First-principles data

Crystal & Case & Functional & Remark & ¹⁷O quadrupolar coupling constant C_Q [MHz] & EFG asymmetry parameter η \\
\hline
amorphous InZnO_x (In/Zn = 5/1) & O atom (bonded to 3 In; 3.00 Å from the defect) at an O vacancy (charge +2; the missing O was bonded to 4 In; nearest metals In at 2.4 Å, In at 2.4 Å, In at 2.6 Å, In at 2.7 Å and In at 3.6 Å) & r2SCAN & such values missed their lab check; a learned potential made the glass & 4.20 & 0.81 \\